r²SCAN run on sodium bismuth titanium oxide (NaBiTi2O6) in C2/m, monoclinic, (100)-plane biaxial strain: +2% finished: distance from bismuth to the furthest atom in its first coordination sphere = 2.381 Å, strain along the (100) plane normal = -1.677 %
r²SCAN run on Y2Zr2O7 pyrochlore, (001)-plane biaxial strain: -0.8% finished: mean atomic volume = 13 A^3/atom
MACE-MPA-0 (machine-learned potential) run on CSi2O6 in C2, monoclinic finished: lowest optical phonon frequency at Γ (imaginary shown as negative) = 132.5 cm-1
LDA run on MgPt3N3F3 in Pm, monoclinic, (001)-plane biaxial strain: -1% finished: mean density of states in a window of roughly ±0.2 eV centred on EF = 0.309 states/eV per atom, E_strain = 3.355 meV per atom, average in-plane stress (σxx + σyy)/2 (tensile > 0) = -4.121 GPa